Calculated properties

When MnZnF<sub>4</sub> (P-1) is calculated with r2SCAN (remark: not the ground state), the volume is 12.1 Å³ per atom.
When Nb<sub>5</sub>WCo<sub>4</sub> (P4/mmm) (+1.5% uniaxial strain along [001]) is calculated with PBEsol, the volume is 14.4 Å³ per atom.
We ran EAM (force field) on AlCoAg<sub>14</sub> (Cmmm) and found that its bulk modulus is 107 GPa.
We ran r2SCAN on ScTaO<sub>4</sub> (P2<sub>1</sub>) and found that its lattice constant a is 5.022 Å, its lattice constant b is 5.069 Å, its lattice constant c is 5.233 Å, its density is 7.328 g/cm³, its mean distance to the nearest neighbour is 2.016 Å and its β of the conventional cell is 99.50 °.
We ran mBJ on Ba<sub>3</sub>SiO (Imma) and found that its computed smallest direct gap is 0.411 eV.
We ran rSCAN on Sc<sub>2</sub>RuAlO<sub>6</sub> (R-3) and found that its net moment is 0.10 μB per atom.
We ran r2SCAN on ZrTa<sub>2</sub>NiSi<sub>4</sub> (Pmm2) (at 3 GPa) and found that its volume is 14.9 Å³ per atom.
When PbMg5Se4Te2 (P3m1) is calculated with r2SCAN, the hole mass (harmonic mean over directions) is 0.554 m_e.
When HoSb<sub>2</sub>O<sub>4</sub>I (P4/mmm) is calculated with MACE-MPA-0 (machine-learned potential), the lowest optical phonon at the zone centre (negative if imaginary) is 66.51 cm⁻¹.
We ran PET-OMat-S (machine-learned potential) on ScCr<sub>2</sub>Ge<sub>2</sub> (I4/mmm) (-1% biaxial strain in the (001) plane) and found that its volume is 15.7 Å³ per atom.
We ran r2SCAN on WCr<sub>2</sub>PtC (P4/mmm) and found that its volume is 12.7 Å³ per atom.
We ran PBEsol on CdH<sub>2</sub>F<sub>4</sub> (Fddd) and found that its mean electron mass is 0.48 electron masses.